First-principles data

PBEsol ΔSCF on r2SCAN+rVV10 geometries gives a surface Hf atom (bonded to 6 O; 1.7 Å below the adsorbate-free surface's top heavy atom) beside reacted Hf(NMe2)4 (turned into C8H25HfN4 (with H from the slab, on N and O)) on aminated m-HfO2(001) surface with bridging NH2 and bridging OH coverages of 3.8 and 3.8 nm⁻², respectively (adsorbed at an areal density of 0.95/nm²) (remark: its lab check passed, but had no case like this; the surface is metastable, as it has a lower form; other products may be lower; less sure for a transition metal in a compound) a Hf 4f7/2 CLS relative to the substrate component of -0.43 eV.